DFT results

At the r2SCAN+rVV10 level, Mo(NtBu)2(NMe2)2 adsorbed on dried amorphous SiO2, with strained, exposed Si and 1.4 free OH per nm² (coverage 0.34 per nm², intact) (remark: one small patch, and a learned potential made the glass; the surface is metastable, as it has a lower form) shows an E$_{def}$(surface) of 2.87 eV, an energy cost of distorting the adsorbate from its free geometry to its adsorbed geometry of 1.64 eV, an interaction term of the adsorption energy, with adsorbate and surface in their deformed geometries of -7.86 eV and a change in nonlocal dispersion energy on adsorption of -0.79 eV.